| Crystal | Case | Method | Result |
|---|---|---|---|
| gaseous NbF2 | name: niobium difluoride | ωB97M-V//ωB97X-D3(BJ) | niobium 5s content of the orbital vacated by vertical electron removal 56 %; niobium 4d content of the orbital vacated by vertical electron removal 35 %; share of the vertical-ionization hole orbital not accounted for by the isolated atoms' occupied shells 5 %; root-mean-square radius of the orbital emptied on vertical ionisation 1.7 Å |
| gaseous Nb(OEt) | name: ethoxoniobium | ωB97M-V//ωB97X-D3(BJ) | niobium 5s content of the orbital vacated by vertical electron removal 44 %; niobium 4d content of the orbital vacated by vertical electron removal 40 %; oxygen 2p content of the orbital vacated by vertical electron removal 4 %; share of the vertical-ionization hole orbital not accounted for by the isolated atoms' occupied shells 9 %; root-mean-square radius of the orbital emptied on vertical ionisation 1.7 Å |